DFT results

Within r2SCAN, a neutral vacant hafnium site (Va$_{\mathrm{Hf}}$) (next to 3 S and 3 Se) in a sheet of Hf$_2$S$_3$Se (36-atom cell) (remark: doubtful) is found to have an electron work function of 6.52 eV.
Within PBEsol, the (11-20) surface of HfZr2N (R-3m) (6.4 Å film) is found to have an electron work function of 3.15 eV.
A thin (110)-oriented layer of AgIn$_5$ (about 9 Å thick) was studied in PBEsol, where its electron work function equals 4.06 eV.
the ZrAg$_2$In(110) surface (Fm$\bar{3}$m) (9.5 Å film) was studied in rev-vdW-DF2, where its electron work function equals 4.67 eV.
A (110) film of IrCu (about 8 Å thick ({110} on the underlying tetragonal axes), with Ni for the outermost Cu) was studied in HSE06 (remark: doubtful), where its electron work function equals 4.80 eV.
Within optPBE-vdW, a two-dimensional crystal of Ni$_2$TeSe$_3$ (R$\bar{3}$m) (2 layers) is found to have an electron work function of 5.08 eV.
the Ta$_7$V$_6$(10$\bar{1}$1) surface (R$\bar{3}$m) (4.3 Å film) was studied in r²SCAN+rVV10, where its electron work function equals 4.18 eV.
Within r²SCAN+SOC, the Zr$_2$ZnIn(100) surface (I4/mmm) (10.8 Å film) is found to have an electron work function of 3.90 eV.
A thin (10$\bar{1}$0)-oriented layer of ScZr$_8$ (about 7 Å thick ({11-20} on the underlying hexagonal axes), with Ta for the outermost Zr) was studied in PBEsol, where its electron work function equals 4.68 eV.
the η-Mn$_3$N$_2$(110) surface (4.0 Å film) was studied in HSE06 (remark: not the ground state), where its electron work function equals 3.97 eV.
Within PBEsol, the CaPtP(110) surface (Pmc2$_1$) (11.5 Å film) is found to have an electron work function of 3.59 eV.
A thin (001)-oriented layer of Ti$_2$Nb (about 13 Å thick, with Ta for the outermost Ti) was studied in r2SCAN, where its electron work function equals 3.58 eV.
Within PBEsol, the Y$_2$Rh$_2$Zn(100) surface (C2/c) (19.1 Å film) is found to have an electron work function of 3.39 eV.
Within HSE06, the MgRuNiAl(110) surface (F$\bar{4}$3m) (8.4 Å film) is found to have an electron work function of 4.30 eV.
the Nb$_2$Pd(101) surface (I4/mcm) (9.9 Å film) was studied in r2SCAN, where its electron work function equals 4.13 eV.
the Fe$_2$CoPtB$_2$(110) surface (Fmm2) (7.4 Å film) was studied in r2SCAN, where its electron work function equals 4.49 eV.
Within PBEsol, a thin (001)-oriented layer of LaIrGe (about 10 Å thick (on the ordered crystal's own axes)) is found to have an electron work function of 3.55 eV.
Within rev-vdW-DF2, the Hf$_2$PdSi$_2$(010) surface (C2/m) (7.8 Å film) is found to have an electron work function of 4.55 eV.
Within r²SCAN+SOC, the (101) surface of La2Sb (P4/nmm) (12.3 Å film) is found to have an electron work function of 2.54 eV.
the NiCu$_3$(11$\bar{2}$0) surface (R$\bar{3}$m) (6.2 Å film) was studied in PBEsol, where its electron work function equals 4.57 eV.
Within HSE06, a (101) film of SrNi4Sn2 (about 8 Å thick) is found to have an electron work function of 3.68 eV.
The (110) surface of Y4Au3Zn (P4/mmm) (12.6 Å film) was studied in HSE06, where its electron work function equals 3.42 eV.
the ZrPdNiSn(110) surface (F$\bar{4}$3m) (6.8 Å film) was studied in HSE06, where its electron work function equals 4.09 eV.
the NbNi$_2$(001) surface (I4/mmm) (3.9 Å film) was studied in LDA, where its electron work function equals 5.24 eV.